Simulation summary

With PBEsol, we obtain for Al1 Fe4 Si2 V1 in R3̄m, no. 166 a c33 of 462.6 GPa, a c44 of 158.0 GPa, an isotropic Poisson ratio (VRH) of 0.244, a longitudinal sound speed in the polycrystalline material of 8.198 km s⁻¹, a polycrystalline shear wave velocity of 4.773 km s⁻¹ and a θD from the mean sound velocity of 716.9 K. Calculations on Au2 Ca1 Pt1 in P4/mmm, no. 123 with HSE06 yield a c33 of 150.7 GPa, a c44 of 55.69 GPa, an isotropic Poisson ratio (VRH) of 0.347, a longitudinal sound speed in the polycrystalline material of 3.376 km s⁻¹, a polycrystalline shear wave velocity of 1.633 km s⁻¹ and a θD from the mean sound velocity of 207.2 K.